Computed values

Crystal  Case  Functional  Remark  Result
reaction Mo(N(CH3)2)* → Mo(CH3NCH2)* + H* on Si-terminated Mo3Si(110)  -  harmonic transition-state theory on RPBE//rev-vdW-DF2  the barrier may be too low, as DFT didn't follow the whole path  log10 of the forward rate constant in s⁻¹ at 200 °C 8.6; log10 of the forward rate constant in s⁻¹ at 300 °C 9.4; log10 of the forward rate constant in s⁻¹ at 400 °C 9.9; log10 of the site-normalized backward rate constant in s⁻¹ at unit coverages, 300 °C 13.1
reaction Rh(MeCp)(chd)* → Rh(MeCp)* + chd* on Rh(211)  chd: 1,3-cyclohexadiene  harmonic transition-state theory on rev-vdW-DF2  this method missed its lab check on barriers; DFT didn't follow the whole path  log10 of the forward rate constant in s⁻¹ at 200 °C 12.0; log10 of the forward rate constant in s⁻¹ at 300 °C 12.1; log10 of the forward rate constant in s⁻¹ at 400 °C 12.2; log10 of the site-normalized backward rate constant in s⁻¹ at unit coverages, 300 °C -6.7; reactive sticking coefficient at 300 °C (log10) 0.0
reaction SiH3N(C(CH3)(NCH3))(CH3)* → Me-amd* + SiH3* on Sc/Si-terminated ScSi(010) (axes c < a < b)  Me-amd: N,N'-dimethylacetamidinate  harmonic transition-state theory on r2SCAN+rVV10//rev-vdW-DF2  the same calculation in rev-vdW-DF2 missed its lab check on barriers; it probably has a faster way to split  log10 of the forward rate constant in s⁻¹ at 200 °C 11.8; log10 of the forward rate constant in s⁻¹ at 300 °C 12.1; log10 of the forward rate constant in s⁻¹ at 400 °C 12.4; reactive sticking coefficient at 300 °C (log10) 0.0
CNH* → CN* + H* on Hf/N-terminated HfN(100)  -  harmonic transition-state theory on RPBE//rev-vdW-DF2  the program warned about an electronic state  log10 of the forward rate constant in s⁻¹ at 200 °C 6.7; log10 of the forward rate constant in s⁻¹ at 300 °C 7.9; log10 of the forward rate constant in s⁻¹ at 400 °C 8.8; log10 of the site-normalized backward rate constant in s⁻¹ at unit coverages, 300 °C -2.9
the reaction CH2N* → HCN* + H* on W(110)  -  harmonic transition-state theory on r2SCAN+rVV10//rev-vdW-DF2  the same calculation in rev-vdW-DF2 missed its lab check on barriers  log10 of the forward rate constant in s⁻¹ at 200 °C 11.6; log10 of the forward rate constant in s⁻¹ at 300 °C 11.9; log10 of the forward rate constant in s⁻¹ at 400 °C 12.1; log10 of the site-normalized backward rate constant in s⁻¹ at unit coverages, 300 °C 1.0
surface reaction CH2C(CH)N(a) → CH2C(C)N(a) + H(a) on the Si termination of hexagonal MoSi2(10-11)  -  harmonic transition-state theory on r2SCAN+rVV10//rev-vdW-DF2  the same calculation in rev-vdW-DF2 missed its lab check on barriers; the surface itself rearranges; the barrier may be far too high, as the path may not begin at the reactant's lowest pose  log10 of the forward rate constant in s⁻¹ at 200 °C 5.3; log10 of the forward rate constant in s⁻¹ at 300 °C 6.7; log10 of the forward rate constant in s⁻¹ at 400 °C 7.7; log10 of the site-normalized backward rate constant in s⁻¹ at unit coverages, 300 °C 7.9
AlH(CH3)2* → AlH(CH3)* + CH3* on Al-terminated Al3Ti(110)  -  harmonic transition-state theory on RPBE//rev-vdW-DF2  no saddle was found on the path  log10 of the forward rate constant in s⁻¹ at 200 °C 12.8; log10 of the forward rate constant in s⁻¹ at 300 °C 12.9; log10 of the forward rate constant in s⁻¹ at 400 °C 13.0; log10 of the site-normalized backward rate constant in s⁻¹ at unit coverages, 300 °C 10.9; reactive sticking coefficient at 300 °C (log10) 0.0
Ru(0001): cyclo[C(CHCH3)CHCHCHCHCH]* → cyclo[C(CHCH2)CHCHCHCHCH]* + H*  -  harmonic transition-state theory on rev-vdW-DF2  this method missed its lab check on barriers  log10 of the forward rate constant in s⁻¹ at 200 °C 7.8; log10 of the forward rate constant in s⁻¹ at 300 °C 8.7; log10 of the forward rate constant in s⁻¹ at 400 °C 9.4; log10 of the site-normalized backward rate constant in s⁻¹ at unit coverages, 300 °C 4.6